DFT results

NbNi₂PO₇ (Cm, no. 8) was studied in DFT-r2SCAN (remark: not the ground state), where its largest spin moment on one atom equals 1.702 μB. Within DFT-HSE06, FeCaOS (P2₁, no. 4) (remark: doubtful: differences from other cells or methods may come from unequal k-meshes, smearings or other settings) is found to have a largest spin moment on one atom of 3.325 μB. PbCoTi₂ (F4̄3m, no. 216) was studied in DFT-HSE06 (remark: doubtful), where its largest spin moment on one atom equals 1.787 μB. Within PBEsol+U, VMgO₂ (C2/m, no. 12) (+2% [100] uniaxial strain) is found to have a largest spin moment on one atom of 2.627 μB. Ga₃GdO₆ (R3, no. 146) (-2.4% [0001] uniaxial strain) was studied in LDA+U, where its largest spin moment on one atom equals 6.861 μB. Within r2SCAN+SOC, Ti3Cu (Fm-3m) is found to have a largest spin moment on one atom of 1.432 μB and a largest orbital moment on one atom, in size of 0.014 μB. Mn₂CuAs₂O₈ (P1̄, no. 2) (at the lattice parameters of CuZn₂As₂O₈) was studied in mTASK, where its largest spin moment on one atom equals 4.662 μB. Mn₂MgO₃ (C2/m, no. 12) was studied in optB88-vdW, where its largest spin moment on one atom equals 4.274 μB. Within DFT-PBEsol, VInCaF₆ (P312, no. 149) (uniaxial ε_[0001] = -2.25%, ε⊥ = 0) is found to have a largest spin moment on one atom of 1.605 μB, an energy relative to the unstrained cell of 0.817 meV/atom and a uniaxial stress, positive in tension of -0.682 GPa. orthorhombic CuGeO₃ was studied in r2SCAN0 (remark: not the ground state), where its largest spin moment on one atom equals 0.783 μB. MnRb₂CsO₄ (I4̄, no. 82) (at the lattice parameters of CsRb₂ReO₄) was studied in r2SCAN+rVV10, where its largest spin moment on one atom equals 1.558 μB. Within r2SCAN+D3(BJ), VCa₂O₃ (Immm, no. 71) (-0.8% [010] uniaxial strain) is found to have a largest spin moment on one atom of 2.318 μB, an energy relative to the unstrained cell of 0.711 meV/atom and a uniaxial stress, positive in tension of -2.395 GPa. Within DFT-HSE06, CuZnP₂O₇ (P1, no. 1) is found to have a largest spin moment on one atom of 0.797 μB. NiC₂N₂SeS (Cm, no. 8) (uniaxial ε_[010] = +3%, ε⊥ = 0) was studied in r2SCAN+rVV10, where its largest spin moment on one atom equals 1.472 μB, its energy relative to the unstrained cell equals 2.220 meV/atom and its uniaxial stress, positive in tension equals 1.387 GPa. MnTlF₆ (R3̄, no. 148) was studied in DFT-HSE06, where its largest spin moment on one atom equals 3.713 μB. FeBa₂O₂F₂ (I4/mmm, no. 139) (at the lattice parameters of Sr₂FeO₂F₂) was studied in HSE03, where its largest spin moment on one atom equals 3.548 μB.